Computed values

orthorhombic MgGeZn2O4 [Pmm2] by rVV10 → formation energy -1.71 eV/atom
W2Mo2Ru3Pt [Cmm2] by r2SCAN → formation energy -0.04 eV/atom
Y2HfN3 [P-3m1] by PET-OMat-S (machine-learned potential) → formation energy -1.84 eV/atom
orthorhombic HfNbN [Pmn2_1] by MACE-MPA-0 (machine-learned potential) → formation energy -1.13 eV/atom
Ba4Si2Se3S5 [P1] by AM05 (remark: doubtful: it includes the strain energy of another functional's geometry) → formation energy -1.54 eV/atom
rhombohedral Pb4SnSe2Te3 [R3m] by PBEsol → formation energy -0.42 eV/atom
PbSn2HgTe4 [P2/m] by r2SCAN+SOC → formation energy -0.23 eV/atom
hexagonal ScPdSn [P6_3mc] by optPBE-vdW → formation energy -0.79 eV/atom
orthorhombic Hg3SSeTe [Imm2] by PET-OMat-S (machine-learned potential) → formation energy -0.14 eV/atom
tetragonal HfRh2Fe [P4/mmm] by LDA (remark: not the ground state; doubtful: it relaxed to a cell whose proportions differ from the given one's by over 8%) → formation energy -0.54 eV/atom
tetragonal Y4RuCu3 [P4/mmm] by HSE06 → formation energy -0.33 eV/atom
tetragonal MnMg3Se4 [P-42m] by MACE-MPA-0 (machine-learned potential) → formation energy -1.06 eV/atom
trigonal Ga6P2AsSb3 [P3m1] by PBEsol → formation energy -0.19 eV/atom
monoclinic GePbN2O [Cm] by r2SCAN → formation energy 0.04 eV/atom
Y2RuNiZn [Imm2] by r2SCAN+rVV10 → formation energy -0.42 eV/atom
rhombohedral BaHfAs2 [R-3m] by HSE06 → formation energy -1.24 eV/atom
rhombohedral ordered Ge0.375Si0.625 [R3m] by r2SCAN → formation energy 0.01 eV/atom
trigonal ScGaAlN3 [P3m1] by r2SCAN → formation energy -1.24 eV/atom
tetragonal SrPd2SiSb [I4mm] by SevenNet-0 (machine-learned potential) → formation energy -0.79 eV/atom
cubic InTaO4 [F-43m] by r2SCAN → formation energy -2.33 eV/atom
tetragonal MnGaSi [I4/mmm] by PET-OMat-S (machine-learned potential) → formation energy -0.26 eV/atom
cubic MgNbAl4 [F-43m] by MACE-MPA-0 (machine-learned potential) → formation energy -0.15 eV/atom
HgBe5S3Se3 [P3m1] by PBEsol → formation energy -0.74 eV/atom
orthorhombic CsLuGaF7 [Amm2] by PBEsol → formation energy -3.19 eV/atom